Computed values

CCSD(T)//ωB97X-D3(BJ) run on gaseous TiCl(OMe), name: chloro(methoxo)titanium (remark: not checked against measurements) finished: ionization energy without geometry relaxation = 7.41 eV, adiabatic IP = 7.17 eV, vertical EA = 0.89 eV, adiabatic electron affinity EA_ad = 0.92 eV, anion vertical detachment energy = 0.96 eV
PBE0-D3(BJ)//ωB97X-D3(BJ) run on gaseous Pt(CO)3(NH3), name: amminetricarbonylplatinum (remark: not checked against measurements) finished: ionization energy without geometry relaxation = 8.40 eV, adiabatic IP = 7.48 eV, vertical EA = 0.43 eV, AEA to a weakly bound anionic complex of fragments = 1.42 eV, vertical detachment energy (VDE) of the anion as a loosely bound fragment complex = 1.66 eV
PBE0-D3(BJ)//ωB97X-D3(BJ) run on gaseous Y(SH), name: (sulfanyl)yttrium (remark: not checked against measurements) finished: ionization energy without geometry relaxation = 6.18 eV, adiabatic IP = 6.16 eV, vertical EA = 0.67 eV, adiabatic electron affinity EA_ad = 0.74 eV, anion vertical detachment energy = 0.78 eV
B2GP-PLYP-D3(BJ)//ωB97X-D3(BJ) run on gaseous SiF(OH)2, name: fluorodihydroxosilicon (remark: not checked against measurements) finished: ionization energy without geometry relaxation = 8.95 eV, adiabatic IP = 7.40 eV, vertical EA = 0.86 eV, adiabatic electron affinity EA_ad = 1.56 eV, anion vertical detachment energy = 2.54 eV
PBE0-D3(BJ)//ωB97X-D3(BJ) run on gaseous NCl, name: nitrogen monochloride (remark: not checked against measurements) finished: ionization energy without geometry relaxation = 11.26 eV, adiabatic IP = 11.00 eV, vertical EA = 0.42 eV
ωB97M-V//ωB97X-D3(BJ) run on gaseous SnCl3(NCO), name: trichloro(isocyanato)tin (remark: not checked against measurements) finished: ionization energy without geometry relaxation = 11.48 eV, adiabatic IP = 10.81 eV, vertical EA = 1.12 eV, adiabatic electron affinity EA_ad = 2.52 eV, anion vertical detachment energy = 3.88 eV
r²SCAN-D4//ωB97X-D3(BJ) run on gaseous BBr3(PMe3), name: tribromo(trimethylphosphine)boron (remark: not checked against measurements) finished: ionization energy without geometry relaxation = 8.74 eV, adiabatic IP = 8.62 eV, AEA to a weakly bound anionic complex of fragments = 0.64 eV, vertical detachment energy (VDE) of the anion as a loosely bound fragment complex = 3.10 eV
r²SCAN-D4//ωB97X-D3(BJ) run on gaseous allyl, name: allyl radical (remark: not checked against measurements) finished: ionization energy without geometry relaxation = 8.28 eV, vertical EA = 0.19 eV, anion vertical detachment energy = 0.32 eV
PBE0-D3(BJ)//ωB97X-D3(BJ) run on gaseous BCl2(NEt2), name: dichloro(diethylamino)borane finished: ionization energy without geometry relaxation = 9.11 eV
r²SCAN-D4//ωB97X-D3(BJ) run on gaseous SOBr, name: bromooxosulfur (remark: not checked against measurements) finished: ionization energy without geometry relaxation = 9.51 eV, adiabatic IP = 9.43 eV, vertical EA = 1.40 eV
CCSD(T)//ωB97X-D3(BJ) run on gaseous ZrCl(OMe)2, name: chlorodimethoxozirconium (remark: not checked against measurements) finished: ionization energy without geometry relaxation = 6.70 eV, adiabatic IP = 6.49 eV, vertical EA = 0.61 eV, adiabatic electron affinity EA_ad = 0.68 eV, anion vertical detachment energy = 0.70 eV
r²SCAN-D4//ωB97X-D3(BJ) run on gaseous ZrF4(OH2), name: aquatetrafluorozirconium (remark: not checked against measurements) finished: ionization energy without geometry relaxation = 12.54 eV, vertical EA = 0.16 eV, AEA to a weakly bound anionic complex of fragments = 0.36 eV, vertical detachment energy (VDE) of the anion as a loosely bound fragment complex = 2.34 eV
PBE0-D3(BJ)//ωB97X-D3(BJ) run on gaseous Hdmpd, name: 2,4-dimethyl-1,3-pentadiene finished: ionization energy without geometry relaxation = 8.17 eV, adiabatic IP = 7.67 eV
r²SCAN-D4//ωB97X-D3(BJ) run on gaseous CF3SF5, name: trifluoromethylsulfur pentafluoride (remark: this method's mean absolute error is over its lab check's limit) finished: ionization energy without geometry relaxation = 13.11 eV, adiabatic electron affinity EA_ad = 1.72 eV
r²SCAN-D4//ωB97X-D3(BJ) run on gaseous SiMe2(NHMe), name: dimethyl(methylamido)silicon (remark: not checked against measurements) finished: ionization energy without geometry relaxation = 6.60 eV, adiabatic IP = 5.61 eV, vertical EA = 0.00 eV, adiabatic electron affinity EA_ad = 0.57 eV, anion vertical detachment energy = 1.31 eV
PBE0-D3(BJ)//ωB97X-D3(BJ) run on gaseous Se(OH)(OiPr), name: hydroxo(isopropoxo)selenium (remark: not checked against measurements) finished: ionization energy without geometry relaxation = 8.58 eV, adiabatic electron affinity EA_ad = 0.82 eV, anion vertical detachment energy = 2.66 eV
B2GP-PLYP-D3(BJ)//ωB97X-D3(BJ) run on gaseous ScMe, name: methylscandium (remark: not checked against measurements; not a one-electron transition, so may not be a spectrum's first strong band) finished: ionization energy without geometry relaxation = 6.21 eV
B2GP-PLYP-D3(BJ)//ωB97X-D3(BJ) run on gaseous TaCl4(OMe), name: tetrachloro(methoxo)tantalum (remark: not checked against measurements) finished: ionization energy without geometry relaxation = 10.71 eV, adiabatic IP = 9.74 eV, vertical EA = 1.14 eV, adiabatic electron affinity EA_ad = 1.98 eV, anion vertical detachment energy = 2.27 eV
PBE0-D3(BJ)//ωB97X-D3(BJ) run on gaseous AlCl2(AsH3), name: (arsine)dichloroaluminium (remark: not checked against measurements) finished: ionization energy without geometry relaxation = 7.52 eV, adiabatic IP = 6.41 eV, vertical EA = 1.11 eV, AEA to a weakly bound anionic complex of fragments = 1.89 eV, vertical detachment energy (VDE) of the anion as a loosely bound fragment complex = 2.77 eV
ωB97M-V//ωB97X-D3(BJ) run on gaseous SnF4(NHMe2), name: (dimethylamine)tetrafluorotin (remark: not checked against measurements) finished: ionization energy without geometry relaxation = 11.88 eV, ionization energy (adiabatic, cation in loosely held pieces) = 9.27 eV, vertical EA = 0.09 eV, adiabatic electron affinity EA_ad = 1.47 eV, anion vertical detachment energy = 3.27 eV
r²SCAN-D4//ωB97X-D3(BJ) run on gaseous MgCp(NHMe), name: (cyclopentadienyl)(methylamido)magnesium (remark: not checked against measurements) finished: ionization energy without geometry relaxation = 7.24 eV, adiabatic IP = 7.08 eV
PBE0-D3(BJ)//ωB97X-D3(BJ) run on gaseous NBr3, name: nitrogen tribromide finished: ionization energy without geometry relaxation = 9.55 eV
r²SCAN-D4//ωB97X-D3(BJ) run on gaseous Zn(Me-amd)2, name: bis(N,N'-dimethylacetamidinato)zinc (remark: not checked against measurements) finished: ionization energy without geometry relaxation = 6.56 eV, adiabatic IP = 6.59 eV
B2GP-PLYP-D3(BJ)//ωB97X-D3(BJ) run on gaseous SnH3F, name: fluorotrihydridotin (remark: not checked against measurements) finished: ionization energy without geometry relaxation = 11.92 eV, AIE (cation rearranges) = 9.08 eV, adiabatic electron affinity EA_ad = 0.14 eV, anion vertical detachment energy = 1.80 eV
r²SCAN-D4//ωB97X-D3(BJ) run on gaseous GaMe2(OMe), name: methoxodimethylgallium (remark: not checked against measurements) finished: ionization energy without geometry relaxation = 9.18 eV, adiabatic IP = 8.59 eV
ωB97M-V//ωB97X-D3(BJ) run on gaseous Pt(MeCp)Me2, name: dimethyl(methylcyclopentadienyl)platinum (remark: not checked against measurements) finished: ionization energy without geometry relaxation = 6.98 eV, adiabatic IP = 6.74 eV, vertical EA = 1.17 eV, adiabatic electron affinity EA_ad = 1.58 eV, anion vertical detachment energy = 2.25 eV
PBE0-D3(BJ)//ωB97X-D3(BJ) run on gaseous OiPr, name: isopropoxyl radical (remark: not checked against measurements) finished: ionization energy without geometry relaxation = 9.88 eV, AIE (cation rearranges) = 5.65 eV, vertical EA = 1.38 eV, anion vertical detachment energy = 1.74 eV
ωB97M-V//ωB97X-D3(BJ) run on gaseous TeCl(NH2), name: amidochlorotellurium (remark: not checked against measurements) finished: ionization energy without geometry relaxation = 8.61 eV, adiabatic IP = 8.36 eV, vertical EA = 0.10 eV, adiabatic electron affinity EA_ad = 1.49 eV
B2GP-PLYP-D3(BJ)//ωB97X-D3(BJ) run on gaseous Rh(acac)(C2H4), name: (acetylacetonato)(ethylene)rhodium (remark: not checked against measurements) finished: ionization energy without geometry relaxation = 7.31 eV, adiabatic IP = 7.16 eV, vertical EA = 0.69 eV, adiabatic electron affinity EA_ad = 0.96 eV, anion vertical detachment energy = 1.83 eV
B2GP-PLYP-D3(BJ)//ωB97X-D3(BJ) run on gaseous As(SiH3)3, name: tris(silyl)arsine (remark: not checked against measurements) finished: ionization energy without geometry relaxation = 9.27 eV, adiabatic IP = 8.04 eV, adiabatic electron affinity EA_ad = -0.06 eV, anion vertical detachment energy = 1.46 eV
PBE0-D3(BJ)//ωB97X-D3(BJ) run on gaseous Hf(NH2)(NMe2), name: amido(dimethylamido)hafnium (remark: not checked against measurements) finished: ionization energy without geometry relaxation = 6.08 eV, adiabatic IP = 5.86 eV
PBE0-D3(BJ)//ωB97X-D3(BJ) run on gaseous Ti(SH)2, name: bis(sulfanyl)titanium (remark: not checked against measurements) finished: ionization energy without geometry relaxation = 7.68 eV, adiabatic IP = 7.47 eV, vertical EA = 1.03 eV